First-principles data

- NiPtF<sub>6</sub> [No. 149]: r2SCAN computed band gap 1.9 eV
- BaIrIn<sub>2</sub> [No. 63], at 3 GPa: revTPSS computed band gap 0.0 eV
- CaMgPb<sub>2</sub>P<sub>4</sub> [No. 5]: HSE06 computed band gap 1.1 eV
- TiIrCu4 [F-43m]: HISS computed band gap 0.0 eV
- SrTaNO<sub>2</sub> [No. 46]: r2SCAN computed band gap 1.2 eV [lab value: SrTaNO2 (I4/mcm): band gap 2.1 eV]
- Ti2FeIr2CuGa2 [P-4m2], -0.5% biaxial strain in the (001) plane: r2SCAN computed band gap 0.0 eV
- C8H5ClN4 [P-1], at 4.5 GPa: r²SCAN+D3(BJ) computed band gap 2.5 eV
- Ga<sub>3</sub>AlPAs<sub>3</sub> [No. 25], on the lattice of Ga3AlPSb3: HSE12s+SOC computed band gap 0.5 eV
- Hg<sub>2</sub>CdSTe<sub>2</sub> [No. 119], on the lattice of Hg2ZnSTe2: optPBE-vdW computed band gap 0.0 eV
- LiCu<sub>3</sub>ZrTe<sub>4</sub> [No. 215]: HSE03 computed band gap 2.0 eV
- Pt<sub>5</sub>NiAg<sub>4</sub> [No. 123], on the lattice of Pt5NiZn4: PBEsol+DMFT computed band gap 0.0 eV
- Li<sub>9</sub>BiSb<sub>2</sub> [No. 71]: evGW@r²SCAN (remark: doubtful: the k-mesh, or the interpolation on it, may be too coarse) computed band gap 1.2 eV
- Al<sub>7</sub>PSb<sub>6</sub> [No. 119], +0.5% uniaxial strain along [100]: r²SCANh computed band gap 1.6 eV
- 87R-SiC [R3m], +2.4% biaxial strain in the (11-20) plane: HLE16 computed band gap 2.5 eV [lab value: unstrained SiC (6H): band gap 3.03 eV (indirect; same value listed for 0 K and room temperature)]
- Pb<sub>3</sub>Mg<sub>3</sub>SSe<sub>5</sub> [No. 156]: PBEsol+D3 computed band gap 0.6 eV
- ordered Hf<sub>0.5</sub>Zr<sub>0.5</sub>O<sub>2</sub> [No. 88], +0.5% biaxial strain in the (001) plane: PBEsol computed band gap 4.1 eV